Q: What does r2SCAN molecular dynamics give for the recoil ejection of Si from the surface of pristine (100)-oriented Si0.5Ge0.5 surface with p(2×2)-ordered asymmetric dimers (kick along the outward normal to the Si atom, which has 2 Si-Ge and 1 Si-Si bonds to the surface and lies 0.90 Å below the highest atom, 1.22 nm² cell at 0 K, one trajectory after a recoil of 6.718 eV)?
A: The E⊥(Si) at t = 88.49 fs is 0.49 eV, the E⊥(Si) at t = 116.31 fs is 0.30 eV and the E⊥(Si) at t = 156.06 fs is 0.17 eV.